Calculated properties

* reidite (O$_{4}$SiZr), biaxially strained by +2.4% in the (001) plane: DFT-LDA strain energy E$_{s}$ 17.15 meV/atom, average in-plane stress (tensile positive) 11.58 GPa
* As$_{3}$Ga$_{4}$Sb (I$\bar{4}$2m, No. 121): HSE crystallographic density D$_{x}$ 5.332 g/cc, average nearest-neighbour interatomic distance 2.486 Å, a-axis length 5.800 Å, c-axis length 11.58 Å, mean As–neighbor distance (4 nearest neighbors) 2.477 Å
* LaO$_{8}$V$_{2}$Y (I$\bar{4}$m2, No. 119): r²SCAN (remark: without LO-TO splitting) highest optical phonon frequency at Γ 907 1/cm
* BiMgNa (R$\bar{3}$m, No. 166): r2SCAN+rVV10 (remark: doubtful: it includes the strain energy of another functional's geometry) E$_{f}$ -0.46 eV per atom
* GaGeSb (P$\bar{3}$m1, No. 164): r²SCAN electronic density of states near the Fermi level (within about 0.2 eV) 0.051 states/eV per atom
* AgNb$_{5}$ (Cmmm, No. 65), +1.5% uniaxial strain parallel to [100]: r2SCAN+D3(BJ) electronic density of states near the Fermi level (within about 0.2 eV) 0.909 states/eV per atom, strain energy E$_{s}$ 1.856 meV/atom, stress along the uniaxial loading direction (positive for tension) 2.160 GPa
* As$_{3}$Sc$_{4}$Se (Cmmm, No. 65): MACE-MPA-0 (machine-learned potential) E$_{f}$ -1.48 eV per atom
* RbTlO (R3m): HSE E$_{f}$ -0.81 eV per atom
* AgHfInZn (P4mm, No. 99): GGA-PBEsol E$_{f}$ -0.15 eV per atom
* Au$_{3}$CaGeSn (P$\bar{6}$m2, No. 187): r²SCAN (remark: without LO-TO splitting) highest optical phonon frequency at Γ 168 1/cm
* RbBeCl3 (Cmc21), +0.8% uniaxial strain along [001]: GGA-PBEsol strain energy E$_{s}$ 0.168 meV/atom, stress along the uniaxial loading direction (positive for tension) 0.248 GPa
* InO$_{3}$Sc (P6$_{3}$/mmc, No. 194): GW (G0W0@PBE) calculated direct band gap 3.589 eV
* AlAsIn$_{4}$N$_{2}$Sb$_{2}$ (Cm, No. 8): DFT-LDA (remark: doubtful: it includes the strain energy of another functional's geometry) energy of mixing ΔE$_{mix}$ (reference states: In$_{4}$AlAs$_{3}$Sb$_{2}$ and In$_{4}$AlN$_{3}$Sb$_{2}$, both in space group Cm) 61.63 meV/atom
* NaCl-type BaTe: DFT-LDA calculated bandgap energy 1.49 eV
* Ga$_{3}$InPSb$_{3}$ (P3m1, No. 156), +1% uniaxial strain parallel to [0001]: rVV10+SOC strain energy E$_{s}$ 0.846 meV/atom, stress along the uniaxial loading direction (positive for tension) 0.912 GPa
* ClH$_{2}$HgN (Pmma, No. 51), -0.5% uniaxial strain parallel to [010]: r2SCAN+rVV10 strain energy E$_{s}$ 0.029 meV/atom, stress along the uniaxial loading direction (positive for tension) -0.084 GPa
* Al$_{3}$AsInP$_{2}$Sb (Amm2, No. 38): GGA-PBEsol modulus of rigidity (Hill average) 33.60 GPa, Young's modulus E in the Hill approximation 86.33 GPa, maximum zone-centre vibrational frequency of the computational cell 388.6 1/cm, energy of mixing ΔE$_{mix}$ (reference states: InAl$_{3}$P$_{2}$As$_{2}$ and InAl$_{3}$P$_{2}$Sb$_{2}$, both in space group Amm2) 26.78 meV/atom, Poisson's ratio ν$_{H}$ in the Hill approximation 0.285, empirical Vickers hardness estimate 5.073 GPa
* TiS3 (Cmcm): HSEsol+SOC calculated bandgap energy 0.99 eV; vs observed: TiS3 (P21/m): band gap = 1.3 eV
* F$_{4}$Pd (Fdd2, No. 43), biaxially strained by +0.8% in the (001) plane: optB88-vdW strain energy E$_{s}$ 0.212 meV/atom, average in-plane stress (tensile positive) 0.874 GPa
* Zn5S4Te (I-4m2): GGA-PBEsol K$_{0}$ 71 GPa
* Ti2MnFeRu4 (I4/mmm): PET-OMat-S (machine-learned potential) modulus of rigidity (Hill average) 94.03 GPa, Young's modulus E in the Hill approximation 244.4 GPa, C$_{11}$ 313.2 GPa, C$_{12}$ 149.3 GPa, C$_{13}$ 153.3 GPa, C$_{33}$ 293.6 GPa
* CsCuSe (Cmcm, No. 63), -2.4% uniaxial strain parallel to [100]: r²SCAN (remark: without LO-TO splitting) highest optical phonon frequency at Γ 331 1/cm
* TiAl (Pmma): r²SCAN electron-phonon coupling constant λ 0.342, electronic MFP λ$_{e}$ (T = 300 K) 4.704 nm
* N$_{2}$W$_{3}$ (R$\bar{3}$m, No. 166): r2SCAN+SOC E$_{f}$ 0.07 eV per atom